DFT results

| Compound | Space group | Method | Remark | CBM effective mass [m_0] |
|---|---|---|---|---|
| Al4 As1 Sb3 | P3m1 | DFT-PBEsol | doubtful: the gap is so narrow that the bands may be inverted | 0.11 |
| La2 Mg1 O6 Zr1 | C2/m | DFT (r2SCAN) | doubtful | 2.25 |
| As1 Br5 Cl1 Cs2 Na1 | I4mm | r²SCAN-L | - | 0.48 |
| Cs2 Ga1 Sc1 Te4 | C2 | DFT-PBEsol | - | 0.57 |
| Au1 Li1 P2 | C2/m | r²SCAN-L | - | 0.23 |
| Br1 C2 Li1 N2 | C2/m | DFT (r2SCAN) | - | 1.70 |
| Ag2 Ge1 Hg1 S3 Se1 | Cm | DFT (r2SCAN) | - | 0.09 |
| Bi1 F6 Ni1 Rb1 | P3 | DFT-PBEsol | doubtful | 5.87 |
| Bi1 Li2 Te4 Y1 | P2/m | rMS-RPBEl | doubtful | 0.26 |
| Cd3 Mg1 S2 Se2 | P3m1 | GLLB-SC | - | 0.17 |
| Cd1 Se1 Te3 Zn3 | Amm2 | DFT-PBEsol | doubtful: the gap is so narrow that the bands may be inverted | 0.06 |
| CsIF6 | R-3m | DFT (r2SCAN) | - | 2.29 |
| CsRbLi2Se2 | P4mm | DFT (LDA) | - | 0.25 |
| Al1 In2 N4 Sc1 | C2/m | DFT (r2SCAN) | - | 0.20 |
| Ba1 Mo1 O4 | Cmcm | DFT-PBEsol | - | 1.39 |
| Br1 Cs1 I1 Rb1 | Imm2 | r²SCAN+D3(BJ) | - | 0.38 |